rev-vdW-DF2 gives hexagonal copper(I) iodide in P6_3mc an energy change on transforming this structure into a F-43m polymorph of 0.003 eV/atom and an energy change on transforming this structure into a P3m1 polymorph of 0.000 eV/atom.